r2SCAN run on Zn₃WN₄(110) surface (Pmn2₁) finished: surface energy = 1.03 J/m2
PBEsol run on Hf2IrN2 (I4/mmm) finished: heat of formation = -1.52 eV per atom
r2SCAN+rVV10 run on Mg₃CdSe₄ (Pmn2₁) finished: theoretical VBM–CBM gap = 2.71 eV
G₀W₀@r2SCAN (with r2SCAN's spin-orbit coupling added) run on Cd₄Se₃S (Pmm2) finished: theoretical smallest direct gap from G0W0 with spin-orbit coupling = 1.73 eV, theoretical ΔEg (direct minus fundamental, SOC-corrected G0W0) = 0.00 eV
r2SCAN run on Y3AgS (Pnma) finished: bulk modulus = 67 GPa
r2SCAN run on SrI2-type CaCl₂ finished: heat of formation = -2.73 eV per atom; vs observed: CaCl2 (Pnnm): formation enthalpy = -795.4 kJ/mol, or -2.748 eV/atom (298 K)
r2SCAN run on YZr₄N₄ (C2/m), slab: large (remark: −1.52 eV on another face) finished: ΔE_H* (r2SCAN) = -0.78 eV
r2SCAN run on LaNi₃Cu₂(11-21) surface (P6/mmm), spin polarization neglected finished: surface energy = 1.65 J/m2
r2SCAN run on SrTm2S4 (Pnma) finished: energy of the next band above the CBM at the same k-point, relative to the CBM = 0.68 eV, smallest separation ΔE_min to the next band for near-edge hole states = 0.06 eV, lowest hole effective mass in any crystal direction = 0.48 m_e, hole effective mass in the heaviest direction = 2.50 m_e, abs(Ev↑ − Ev↓) = 0.00 eV, vertical energy spacing from the valence band edge to the next band below = 0.21 eV
RPBE run on tetragonal TmAgTe₂(001) surface finished: ΔE_H (RPBE) = 1.27 eV
r2SCAN run on body-centered cubic W, spin polarization neglected finished: heat of formation = 0.00 eV per atom
RPBE run on V₅Se₄S₄(110) surface (C2/m), slab: large finished: ΔE_H (RPBE) = 0.28 eV
HSE06 run on K₂Ca₆Si₄O₁₅ (P2/c) finished: theoretical VBM–CBM gap = 6.66 eV
r2SCAN run on CdSe (Fm-3m), (311) surface finished: surface energy = 0.38 J/m2
a calculation of effective masses (r2SCAN on HSE06's structure, without spin-orbit coupling) run on Li₂ZnSiO₄ (Pmn2₁) finished: vertical energy spacing from the valence band edge to the next band below = 0.36 eV
r2SCAN run on PbNi₄O₈(10-1) surface (P-1) (remark: may be polar) finished: surface energy = 0.75 J/m2
r2SCAN+rVV10 run on GaAlTe3 (Cc), (010) surface finished: IP = 5.16 eV
r2SCAN run on Ru5Rh (Cm), dilute Ga solute finished: gallium heat of solution = -0.40 eV, solution energy of Ga at the solubility limit = 1.03 eV, relaxation volume of the Ga solute = 0.9 Å^3
a calculation of effective masses (r2SCAN on HSE06's structure, without spin-orbit coupling) run on In₂SnO₅ (Cmcm) finished: abs(Ec↑ − Ec↓) = 0.00 eV, energy of the next band above the CBM at the same k-point, relative to the CBM = 2.77 eV, smallest separation ΔE_min to the next band for near-edge hole states = 0.06 eV, lowest hole effective mass in any crystal direction = 0.88 m_e, hole effective mass in the heaviest direction = 6.38 m_e, abs(Ev↑ − Ev↓) = 0.00 eV
r2SCAN run on Ac3Pt4Ga4 (Immm) finished: modulus of rigidity (G) = 21 GPa, Young's modulus (Y) = 59 GPa
DD-RSH-CAM with spin-orbit coupling run on wurtzite-derived Zn₃MoN₄ finished: theoretical VBM–CBM gap = 3.75 eV
r2SCAN run on Bi2CdTiO6 (R3) finished: theoretical VBM–CBM gap = 3.10 eV
r2SCAN+rVV10 run on Ba₃Bi₂MgO₉ (P-3m1) finished: theoretical density = 7.56 g/cm^3, formation energy with respect to competing phases = -29 meV atom⁻¹, E_coh = 4.88 eV per atom
RPBE run on NaCl-type MnN(100) surface finished: ΔE_H (RPBE) = 0.07 eV